Formula, Symmetry, Case, Functional, Result, measured
Pb3SnTe4, No. 123, -, r²SCAN, density 7.57 g/cm³; energy above competing phases 5 meV/atom; cohesive energy 3.04 eV/atom, -
Li8TaNb7O24, No. 146, -, HSE, density 5.01 g/cm³; energy above competing phases 1 meV/atom, -
NiAsSe3, C2/m, -, r²SCAN+rVV10, density 5.51 g/cm³; energy above competing phases 96 meV/atom; cohesive energy 3.38 eV/atom, -
V36C23P, No. 25, spin-restricted, r²SCAN, density 6.03 g/cm³; cohesive energy 6.38 eV/atom; states at Fermi level 0.449 per eV per atom, -
Sr2SiS4, No. 11, -, r²SCAN+rVV10, density 3.26 g/cm³; energy above competing phases -65 meV/atom; cohesive energy 4.84 eV/atom, "density = 3.18 g/cm³ (monoclinic, direct density measurement)"
IrVO5, No. 62, -, r²SCAN+U, density 5.01 g/cm³; energy above competing phases 73 meV/atom, -
ZrTi2Ge, No. 86, spin-restricted, r²SCAN, density 5.90 g/cm³; cohesive energy 5.21 eV/atom; states at Fermi level 1.055 per eV per atom, -
CaPbO3 (calcium metaplumbate), No. 2, -, r²SCAN, density 7.03 g/cm³; energy above competing phases 55 meV/atom; cohesive energy 4.59 eV/atom, -